We ran vdW-DF on Ru2YP2 in I4/mmm and found that its E_f is -0.93 eV per atom. When LuYAl2O6 in R32 is calculated with MACE-MPA-0 (machine-learned potential), the lowest q = 0 optical phonon frequency ν_opt (minus sign if imaginary) is -48.25 cm^-1. When AuIrGe2 in Pmn21 is calculated with DFT (PBE), the density of states N(E) averaged over approximately E_F ± 0.2 eV is 0.334 states/eV per atom. We ran AM05 on CrSi in F-43m and found that its net magnetic moment μ is 1.01 μB per atom. When B2 InPd is calculated with DFT (PBE), the bulk elastic modulus is 114 GPa. We ran LAK on NbHf3Se8 in Pm-3m (at 4.5 gigapascals) and found that its density of states N(E) averaged over approximately E_F ± 0.4 eV is 0.514 states/eV per atom. We ran DFT (PBEsol) on Al2InF9 in P4/mmm (at 1.5 gigapascals) and found that its ΔV/V_0 is -1.281 %. When TaNbCSi in R3m (at 10 gigapascals) is calculated with WC, the density of states N(E) averaged over approximately E_F ± 0.2 eV is 0.649 states/eV per atom and the mean Fermi speed is 4.996 10⁵ m/s. We ran r2SCAN meta-GGA on BiLiPd2 in Fm-3m and found that its density of states N(E) averaged over approximately E_F ± 0.4 eV is 0.401 states/eV per atom. When Cs2Ge2Cl3Br3 in Cm (at 1 GPa) is calculated with DFT (PBEsol), the largest Br–ligand distance in the first coordination shell is 2.674 Å and the ΔV/V_0 is -5.157 %. When Al6HgCuGd2 in P4mm is calculated with PBE+U, the E_f is -0.36 eV per atom. When Cd2CaS3 in Cmmm is calculated with DFT-LDA, the calculated E_gap is 0.00 eV. We ran PBE+D3(BJ) on VSSe in P63mc and found that its density of states N(E) averaged over approximately E_F ± 0.2 eV is 0.771 states/eV per atom. We ran revPBE on NaBeAs in P63/mmc and found that its E_f is -0.40 eV per atom. We ran DFT (PBEsol) on Sn4AgAu2Co in P2/m (+1% uniaxial deformation along [010]) and found that its density of states N(E) averaged over approximately E_F ± 0.2 eV is 0.545 states/eV per atom, its spin polarisation in the vicinity of the Fermi level is -4.19 %, its largest local magnetic moment (spin contribution) is 0.290 μ_B, its strain energy E_s is 0.476 meV/atom and its longitudinal stress in uniaxial tension (+) or compression (−) is 0.730 GPa. When OsSe2 in Pnnm is calculated with B3LYP, the calculated minimum direct band gap is 1.588 eV. When AgMo in Cmmm (+1% biaxial strain parallel to (100)) is calculated with RPBE, the density of states N(E) averaged over approximately E_F ± 0.2 eV is 0.718 states/eV per atom and the mean Fermi speed is 5.469 10⁵ m/s. When SnZnLi2Se4 in I-4 (+2% equibiaxial strain in (001), other strain components zero) is calculated with optB88-vdW, the direction-averaged hole mass m_h (harmonic mean) is 0.428 m_0, the strain energy E_s is 4.298 meV/atom and the mean in-plane stress σ_∥ (positive = tensile) is 1.294 GPa. We ran GLLB-SC on zinc-blende ZnSe in F-43m (at 3 GPa) and found that its calculated E_gap is 2.33 eV. As measured, ZnSe (sphalerite, F-43m) at ambient pressure has a band gap of 2.58 eV (at Γ). When Sn2Ba3As4 in P21/c is calculated with DFT (PBEsol), the conduction-band effective mass is 0.54 m_0. When In2AgKSe4 in I-4 (at 8 gigapascals) is calculated with DFT (PBE), the calculated E_gap is 0.00 eV. We ran DFT (PBEsol) on W3GeSi5 in Fmm2 and found that its largest Ge–ligand distance in the first coordination shell is 2.658 Å. When HfZr2Se6 in I4/mmm (at 6 gigapascals) is calculated with revTPSS, the density of states N(E) averaged over approximately E_F ± 0.2 eV is 0.452 states/eV per atom. We ran DFT (PBE) on TiSnPb2O6 in P4mm and found that its E_f is -1.83 eV per atom.